Computed values

Q: What does r2SCAN+rVV10 give for the (010) surface of θ (C2/m) Al2O3 (with water at a chemical potential of -1.0 eV from a free molecule's energy at 0 K, lowest termination found) (remark: not checked against measurements)?
A: The surface water coverage is 9.4 H2O per nm².